Q: What does DFT-r2SCAN give for Na2LiPO4 (Cmc21)?
A: The formation energy is -2.38 eV/atom.

Q: What does r2SCAN+rVV10 give for monoclinic C₆O₅P₂ (C2)?
A: The formation energy is -1.09 eV/atom.

Q: What does DFT-r2SCAN give for Ti2W5Ru (P4/mmm)?
A: The formation energy is -0.24 eV/atom.

Task: estimate the r2SCAN+rVV10 result for CaPdF6 (R-3m).
Answer: formation energy -2.52 eV/atom

Q: What does DFT-r2SCAN give for rhombohedral CCl₂Cr₂ (R-3m)?
A: The formation energy is -0.83 eV/atom.

Q: What does DFT-r2SCAN give for MgAl2Si2 (P-3m1)?
A: The formation energy is -0.02 eV/atom.

Q: What does DFT-r2SCAN give for cubic Li₂MgPb (F-43m)?
A: The formation energy is -0.34 eV/atom.

Task: estimate the r2SCAN+rVV10 result for tetragonal Ca₂OSb₂Yb₂ (I4/mmm).
Answer: formation energy -1.87 eV/atom

Task: estimate the r2SCAN+rVV10 result for krettnichite (H₂Mn₂O₁₀PbV₂).
Answer: formation energy -2.08 eV/atom

Q: What does DFT-r2SCAN give for tetragonal Cs₂CuKO₂ (P4₂/mnm)?
A: The formation energy is -1.12 eV/atom.

Task: estimate the r2SCAN+rVV10 result for tetragonal N₂O₂ThW (I4₁).
Answer: formation energy -2.19 eV/atom

Q: What does DFT-PBE give for CoOsO4 (F-43m)?
A: The formation energy is -0.80 eV/atom.

Q: What does DFT-r2SCAN give for tetragonal In₅Np₂Sn (P4/mmm)?
A: The formation energy is -0.39 eV/atom.

Task: estimate the DFT-r2SCAN result for Ba2TiReO6 (Fm-3m).
Answer: formation energy -2.87 eV/atom

Q: What does DFT-r2SCAN give for monoclinic BCs₄I₃Te₂ (C2/m)?
A: The formation energy is -1.17 eV/atom.

Task: estimate the HSEsol result for hexagonal LiPSr (P6₃/mmc).
Answer: formation energy -1.11 eV/atom

Q: What does DFT-PBE give for orthorhombic BaPo₆U₂ (Immm)?
A: The formation energy is -0.56 eV/atom.

Task: estimate the DFT-PBE result for CrTiO3 (R3c).
Answer: formation energy -2.42 eV/atom

Q: What does DFT-r2SCAN give for rhombohedral BiPbPd₃S₂ (R-3m)?
A: The formation energy is -0.42 eV/atom.

Q: What does r2SCAN+D4 give for orthorhombic AsBr₃Cl₄ (P2₁2₁2)?
A: The formation energy is -0.41 eV/atom.

Task: estimate the DFT-r2SCAN result for orthorhombic NiRe₂Ru (Cmcm).
Answer: formation energy -0.08 eV/atom

Q: What does optB86b-vdW give for rhombohedral Pa₂Re (R-3m)?
A: The formation energy is 0.18 eV/atom.

Task: estimate the r2SCAN+rVV10 result for rhombohedral AgF₆Ru (R-3).
Answer: formation energy -1.85 eV/atom

Task: estimate the DFT-r2SCAN result for tetragonal BaFeH₈ (I-4m2).
Answer: formation energy -0.23 eV/atom

Task: estimate the DFT-r2SCAN result for tetragonal H₆MgRh₂ (I4/mmm).
Answer: formation energy -0.10 eV/atom

Task: estimate the r2SCAN+U result for FeP2O7 (C2).
Answer: formation energy -2.04 eV/atom

Task: estimate the DFT-PBE result for schreibersite (Fe₃P).
Answer: formation energy -0.36 eV/atom
In experiments on Fe3P (I-4), the formation enthalpy is -40 kcal/mol (298 K).

Q: What does DFT-r2SCAN give for tetragonal KRh₂Sb₂ (I4/mmm) (NSP calculation)?
A: The formation energy is -0.56 eV/atom.

Q: What does r2SCAN+rVV10 give for trigonal K₂La₂S₅Zn (P3m1)?
A: The formation energy is -1.89 eV/atom.

Q: What does r2SCAN+rVV10 give for orthorhombic ClHg (Cmcm)?
A: The formation energy is -0.74 eV/atom.
In the lab, Hg2Cl2 (calomel, I4/mmm) shows a formation enthalpy of -264.9 kJ/mol (298.15 K).

Task: estimate the DFT-r2SCAN result for rhombohedral Au₃CaLa₂Sn₃ (R3m).
Answer: formation energy -0.87 eV/atom

Q: What does DFT-r2SCAN give for MnMoO4 (F-43m)?
A: The formation energy is -2.08 eV/atom.
Experiment gives MnMoO4 (C2/m) a formation enthalpy of -1192 kJ/mol (298 K).